DFT results

1. RuSi [Pm-3m, No. 221], isolated 0.42 nm thick (111) slab, 5 atomic planes thick, silicon outermost on each side: r²SCAN g(E_F), electronic density of states per atom at the Fermi level 0.466 states/(eV atom)
2. densified vitreous SiO2, one Kr atom, at the bottleneck of one simulation cell, within a ring of 8 Si and 8 O, centered 1.84 Å from the nearest atom of the unperturbed glass, shortest contact Kr···O 2.57 Å: rev-vdW-DF2 on r2SCAN+rVV10 geometries (remark: not checked against measurements; the glass is a bond-switching model) activation energy for permeation, from the gas phase to the top of the easiest path through the glass 2.24 eV, diffusion barrier (highest point on the lowest-barrier path through the glass, relative to the lowest-energy site) 2.34 eV
3. amorphous In-Zn mixed oxide with a molar In-to-Zn ratio of 1:5, In atom (bonded to 5 O; 2.50 Å from the defect) at interstitial H (charge -1; as a hydroxyl; nearest metals Zn at 2.3 Å, Zn at 2.3 Å, In at 2.5 Å, Zn at 2.6 Å and Zn at 2.6 Å): HSE06 on r2SCAN geometries (remark: such values missed their lab check, which had only other elements; a learned potential made the glass; it may ionize in a larger cell; metals trap two of the electrons, and in HSE06 such forms are almost never as stable as charge +1; includes a lasting rearrangement of the glass) indium-115 quadrupolar coupling C_Q 178 MHz
4. the (11-25) twin boundary in WC-type MoP: r²SCAN radius of the largest empty sphere, measured to the nearest atom center 2.22 Å
5. the aqueous cleavage of the Si-C bond of SiF3-CH3 (a cluster model of a low-k organosilicate) by OH⁻, 6 further explicit waters, etchant at 1 mol/L, associative path: r2SCAN-D4/SMD//B3LYP-D4 (remark: this method missed its lab check; the change with temperature is unreliable) log10(k_Eyring/s⁻¹) per bond at 80 °C with 1 mol/L etchant -5.8
6. perovskite BaTiO3, (111) film clamped to the lattice of SrRuO3, space group R3m, pseudocubic axes a ≤ b ≤ c: DFT-LDA (remark: the same calculation in PBEsol on the r2SCAN+rVV10 structure missed its lab check) optical dielectric constant along the a axis 6.55, ion-clamped dielectric constant along b 6.53, ε^∞_cc 6.53
7. substrate-free HfO2 film 6 cation layers thick, cut parallel to the (101) plane of the tetragonal P42/nmc crystal, indexed on a 3.6 × 3.6 × 5.2 Å cell, bare, doped with 2 N for O and 1 O vacancy per 45 Å² cell, dopants in the outermost cation layer: r2SCAN+rVV10 (remark: not checked against measurements; the doped film is only metastable; the k-mesh can miss a band edge) IE (dopant-side face) 6.37 eV, far-side ionization potential (IP) 6.06 eV, electron affinity (EA) at the face closest to the dopants 2.66 eV, E_EA at the face opposite the dopant side 2.36 eV, computed bandgap (counting any surface states) 3.71 eV
8. fluorine substituting for oxygen in amorphous InGaZnO4 with a low density of 5.24 g/cm³, E_F at CBM, vs. ½F2 and ½O2, original O-site coordination: 1 Ga (1.87 Å) + 2 In (2.11, 2.15 Å): DD-PBE0 (remark: a learned potential made the glass; not checked against measurements; one site in one model) formation energy in charge state +1 0.07 eV, formation energy in charge state -1 0.51 eV
9. rs-GaN with 41.7 cation% Sc, fully relaxed, single Ga28Sc20N48 SQS: HSE06 on r2SCAN+rVV10 geometries (remark: this method missed its lab check) computed bandgap (counting any defect levels) 2.73 eV
10. TiSi2 [Fddd, No. 70], Cr substituting for Ti at the (001) stacking fault, 1/4[110] translation, with b the shortest axis and c the longest: PBEsol on r2SCAN geometries (remark: not checked against measurements) E_seg at the site nearest the fault plane, negative for binding -0.042 eV, segregation energy at the lowest-energy site near the fault (negative = bound) -0.056 eV
11. α-WC, cell and coordinates from the r²SCAN meta-GGA: HSE06 + Boltzmann transport with a constant mean free path (remark: the same calculation in r2SCAN missed its lab check) ordinary Hall coefficient R_0 at 295 K in a weak field parallel to a (negative for electron-like carriers) 12.4 ×10⁻¹⁰ m³/C, ordinary weak-field Hall coefficient at 295 K with the field along the c axis (negative for electron-like carriers) 16.1 ×10⁻¹⁰ m³/C, directionally averaged low-field Hall coefficient R_0 at T = 295 K 13.6 ×10⁻¹⁰ m³/C
12. the aqueous cleavage of the Si-O bond of Si(OH)3-OSi(OH)3 (a cluster model of SiO2) by HF2⁻, no further explicit waters, etchant at 1 mol/L, associative path: LC-ωPBE-D3(BJ)/SMD//B3LYP-D4 (remark: this method missed its lab check; with so few waters the separated reactants lie too high, so the etchant seems too reactive) effective activation Gibbs energy at 25 °C (maximum rise above the lowest preceding minimum, reactants included) 45.7 kJ/mol, log10(k_Eyring/s⁻¹) per bond at 25 °C with 1 mol/L etchant 4.8
13. wurtzite Al0.75Sc0.25N with 2.08% Mg and 2.08% Hf on the cation sublattice, fully relaxed, single Al34Sc12HfMgN48 SQS: GGA-PBEsol static k value perpendicular to the c-axis at fixed strain 9.72, static dielectric constant along c at fixed strain 13.09
14. w-CoO(0001) with a bridging OH density of 5.7 × 10¹⁴ cm⁻² (Co native oxide model), reaction MoCl5 → MoCl5* (between the inhibitors) at a full inhibitor layer of acetic acid (bound by AcOH + OH* → C2H3O2* + H2O; 5.7 per nm²), less one molecule per cell,, supercell area 1.40 nm², p_gas = 10 Pa: transition-state theory on HSE06-D3(BJ)//r2SCAN+rVV10 (remark: not checked against measurements; from a constrained structure, not a true saddle; its electronic state is in doubt; the product can fall back, so it assumes a further step that takes 1 s; the top may be a constrained point on the way into the layer; with estimated vibrations) log10(net TOF / s⁻¹) at 250 °C, without competing reactions -1.9, log10(net TOF / s⁻¹) at 400 °C, without competing reactions -4.5, log10(net TOF / s⁻¹) at 550 °C, without competing reactions -6.0
15. clean (110)-oriented RuAl surface, surface Ru atom (bonded to 6 Al and 4 Ru, and to Si and Cl of the adsorbate; 0.2 Å above the adsorbate-free surface's top heavy atom) beside reacted SiHCl3 (split into Cl2Si (on Ru), H (on Ru) and Cl (on Al and Ru)), 1.00 nm⁻² coverage: r2SCAN+rVV10 (remark: other products may be lower) min. Ru-Al bond distance 2.56 Å, longest Ru–Al bond length 2.72 Å, lower end of the Ru–Ru bond-length range 2.94 Å, longest Ru-Ru bond distance 3.13 Å, r(Ru_surf–Si_ads) 2.39 Å, r(Ru_surf–Cl_ads) 2.47 Å
16. C on O's site in a stack of amorphous Al2O3 between Ru(0001) electrodes, distance to the outermost electrode plane 1.3 Å, interface 1, neighbours: 2 Al, 1 Ru, sheet density 10.5×10¹³ cm⁻²: r²SCAN (remark: one site in one model; the defect moves or rebonds away from this site; not checked against measurements) defect formation energy (DFE) at the electrode's E_F, w.r.t. C(graphite) and molecular O2 3.81 eV
17. aqueous Si–N hydrolysis of the SiF3-NH2 cluster model of SiN_x with water as the attacking species, pure water, 3 explicit water molecules added, via the associative pathway: PBE0-D3(BJ)/SMD//B3LYP-D4 (remark: this method missed its lab check; ωB97M-V's Si-N barriers are far below those from measured etch rates) activation free energy at 25 °C (largest rise from the reactants or any earlier minimum, on or off the pathway) 39.6 kJ/mol, log10 of the reaction rate per bond in 1/s from the Eyring equation for pure water at 25 °C 5.8
18. TiO2 (anatase, 16 f.u.) with La on 1 of the Ti sites and F on 1 of the O sites, most stable configuration found, fully relaxed, Pm symmetry, ideal anatase axes, a ≤ b: r2SCAN+rVV10 (remark: not checked against measurements) unit cell parameter a 3.784 Å, unit-cell dimension b 3.786 Å, unit cell parameter c 9.996 Å, V_f.u. 35.80 Å³, maximum deviation of the cell angles from 90° 0.2 degrees
19. β-Si3N4 [P63/m], La on Si's site, charge -1, La relaxed off the site, like an interstitial beside a vacancy: HSE06 (partly with r2SCAN force constants) + T-matrix (remark: not checked against measurements; the defect's scattering is probably a little low; a weak resonance can come from the cell's size; this method makes the pure crystal's conductivity far too high) frequency of resonant phonon scattering 2.4 THz
20. Ta(CO)3(a) → Ta(CO)2(a) + CO(a) at the Si-terminated TaSi2(10-12) surface: RPBE//rev-vdW-DF2 (remark: this method puts whole depositions too far uphill) ΔE_rxn (species adsorbed separately) 0.01 eV
21. single Rh atom on free-standing monolayer 1H-TaS2 with one S of the top layer substituted by O: RPBE on rev-vdW-DF2 geometries (remark: the same calculation in r2SCAN+rVV10 missed its lab check) adsorption energy at the most stable site, relative to the isolated atom (positive = bound) 4.43 eV, energy at the penetration transition state, referenced to the free atom -1.06 eV, energy of the lowest-energy site referenced to the adatom on the pristine sheet -0.93 eV, E_TS for penetration vs. adatom on the pristine sheet 2.44 eV
22. gaseous Pd(allyl)(hfac), hfac: hexafluoroacetylacetonato: PBE0-D3(BJ) total dipole moment 4.11 D, E_HOMO -7.40 eV, computed ε_LUMO − ε_HOMO 5.05 eV, ZPE 364.8 kJ/mol, entropy at 298 K and standard pressure 549 J/(mol K), harmonic frequency of the strongest IR band 1195 1/cm
23. amorphous In-Ga mixed oxide with a molar In-to-Ga ratio of 1:2, O atom (neighbours Ga at 1.89 Å (which has 4 O), Ga at 1.95 Å (3 O), In at 2.16 Å (5 O), In at 2.28 Å (7 O); 3.01 Å from the defect) at an O vacancy holding one H (charge 0; as H on metal; the missing O was bonded to 2 Ga; nearest metals Ga at 1.6 Å, Ga at 1.9 Å, Ga at 2.6 Å, In at 3.2 Å and Ga at 3.5 Å): HSE06 on r2SCAN geometries (remark: not checked against measurements; a learned potential made the glass; it may ionize in a larger cell; this form is never the stable one in HSE06) ¹⁷O isotropic hyperfine coupling constant -69.6 MHz, smallest-magnitude principal value of the ¹⁷O hyperfine tensor -63.1 MHz, principal value of A(¹⁷O) with the second-largest magnitude -63.3 MHz, ¹⁷O hyperfine tensor eigenvalue of greatest magnitude -82.5 MHz
24. Mo(OH) adsorbed on the Si-terminated (10-11) surface of hexagonal MoSi2: rev-vdW-DF2 nearest-neighbour Mo_ads–Si_surf distance 2.34 Å, shortest adsorbate-surface Mo-Mo bond length 2.65 Å, molybdenum–oxygen bond length in the adsorbate 1.89 Å, oxygen–hydrogen bond length in the adsorbate 0.97 Å
25. amorphous TiO2 with 4.1 OH per nm², dicarbonyl(cyclopentadienyl)(ethyl)ruthenium adsorbed, 1.46 nm² cell: r2SCAN+rVV10 (remark: one patch of a glass that a learned potential made) d_min(C_molecule–H_surface) 2.35 Å, total Bader charge of the adsorbed molecule 0.02 e
26. missing O atom with H added, near the boundary of amorphous SiO2 on amorphous InGaZnO4 (model 2), z = 0.4 Å into amorphous SiO2, with z = 0 at interface 1: HSE (remark: one site in one model) total spin magnetization in charge state +1 0.00 Bohr magnetons, H–Si bond length, the shortest bond of the H atom, in charge state +1 1.523 Å, IAO charge on the hydrogen atom (q = +1) -0.23 e
27. a-Al2O3 with a surface OH coverage of 7.2 per nm², reaction O-[C4H12NSi]* + WF6 → O-WF5* + [C4H12NSi]F at a full inhibitor layer of bis(dimethylamino)dimethylsilane (bound by SiMe2(NMe2)2 + H* → SiC4H12N* + C2H7N; 1.8 per nm²), supercell area of 1.11 nm²: optB88-vdW//r2SCAN+rVV10 (remark: not checked against measurements; one patch of a glass that a learned potential made; the slab has a lower form) ΔE, separated reactants → adsorbed products -1.21 eV, net reaction energy with reactants and products at infinite separation -0.45 eV
28. non-crystalline In–Ga–Zn oxide with [In]:[Ga]:[Zn] = 3:1:2, 11 non-hydroxyl O atoms (those within 4 Å of the defect) at interstitial H (charge -1; as a hydroxyl; nearest metals In at 2.6 Å, In at 2.7 Å, In at 3.0 Å, In at 3.0 Å and In at 3.1 Å): r²SCAN (remark: not checked against measurements; a learned potential made the glass; the structure isn't a minimum in HSE06; it may ionize in a larger cell; metals trap two of the electrons, and in HSE06 such forms are almost never as stable as charge +1; includes a lasting rearrangement of the glass; without the cell's charged background, about 0.2 eV higher per unit of positive charge) average defect-induced change in the initial-state O 1s binding energy of the same atoms -0.13 eV
29. Os [P6_3/mmc, No. 194], isolated [2-1-10] nanowire with a diameter of 0.63 nm, made, 6-atom repeat unit: r²SCAN average relaxation-induced bond strain with respect to the ideal as-cut geometry -3.7 %, maximum wire width measured from nucleus to nucleus 4.6 Å
30. c-BAs, C interstitial: DD-RSH-CAM (remark: a lower state may be missing; a charge may not be stable; this method missed its lab check on levels) zero-phonon line for hole capture in charge state -1 1.01 eV, relaxation energy for hole capture in charge state -1 0.23 eV, ⟨ħω⟩ (h⁺ capture, initial q = -1) 43 meV, HR factor S, lower limit (h⁺ capture, charge state -1) 5.4, crossing-point barrier for nonradiative multiphonon hole capture by the center in charge state -1 0.65 eV, PL peak position for radiative hole capture by the -1 charge state 0.78 eV
31. B19 MgCd, after r2SCAN structural relaxation, unit cell with b < a < c: HSE06 + Boltzmann transport with a constant mean free path (remark: the same calculation in r2SCAN missed its lab check) ordinary Hall coefficient R_0 at 295 K in a weak field parallel to a (negative for electron-like carriers) 2.35 ×10⁻¹⁰ m³/C, weak-field ordinary Hall coefficient at 295 K with the magnetic field along the b axis 0.781 ×10⁻¹⁰ m³/C, ordinary weak-field Hall coefficient at 295 K with the field along the c axis (negative for electron-like carriers) 2.42 ×10⁻¹⁰ m³/C, directionally averaged low-field Hall coefficient R_0 at T = 295 K 1.85 ×10⁻¹⁰ m³/C
32. clean (100)-oriented TiN surface, C atom (bonded to 2 H and 2 C; one of 2 alike) of intact adsorbed BuSH, 0.86 nm⁻² coverage: PBEsol ΔSCF on r2SCAN+rVV10 geometries (remark: its lab check passed, but had no case like this; the hole is probably overscreened in this small cell) C 1s binding energy (referenced to the Fermi level, calibrated to one measured line) 286.38 eV